PBEsol gives Zn3SiGe2N6 (space group C2/m, No. 12) (remark: doubtful) a mean electron mass of 0.40 electron masses.

PBE gives AlSc5N6 (space group C2/m, No. 12) a theoretical widest gap near the Fermi level of 0.211 eV and a theoretical gap between filled and empty levels of 0.211 eV.